Simulation summary

Calculations on tetragonal TlBiO2 (thallium bismuth oxide) (I-4, #82) with HSE06 hybrid DFT yield a calculated band gap of 2.48 eV.
With r2SCAN+U, we obtain for monoclinic NaPtCrO4 (sodium platinum chromium oxide) (P21/m, #11) a formation energy of -1.63 eV per atom.
With r2SCAN+U+rVV10, we obtain for tetragonal Cs2CdCrCl6 (cesium cadmium chromium chloride) (I4/mmm, #139) a formation energy of -1.79 eV per atom.
With r2SCAN meta-GGA, we obtain for Tl4Sb4O13 (F-43m) (remark: the magnetic order is undecided) a largest atomic moment of 0.51 μB, a magnetisation of 0.08 T and a size of the spin polarisation at Fermi level of 16 %.
Calculations on rhombohedral Sc-Fe-Co compound ScFe2Co (R-3m, #166) with DFT (PBE) yield a volume of 13.7 Å³ per atom.
Calculations on trigonal Ce2NpO6 (cerium neptunium oxide) (P-3m1, #164) with r2SCAN meta-GGA yield a shear modulus of 75 GPa and a Young's modulus of 199 GPa.
With r2SCAN+D4, we obtain for Sb2Te3 (I4/m) a magnetic moment of 0.00 μB per atom.
With PBEsol+DMFT at 600 K, we obtain for CaNiMn2O5 (Pbcm) (double counting: following, kelvin: 600) a magnetic ions' share of the states at the poorer edge of that gap of 47 %.
With DD-r2SCANH with spin-orbit coupling, we obtain for Sr4Hf3O10 (I4/mmm) a calculated band gap of 6.46 eV.
Calculations on rhombohedral CuCd2ScTe4 (copper cadmium scandium telluride) (R-3m, #166) with r2SCAN meta-GGA yield a magnetic moment of 0.00 μB per atom.
Calculations on Cs2ThF6 (P-3) with HSE06 hybrid DFT yield a calculated band gap of 8.57 eV.
With DD-r2SCANH with spin-orbit coupling, we obtain for rhombohedral AlRh(BO3)2 (R-3, #148) a calculated band gap of 5.08 eV.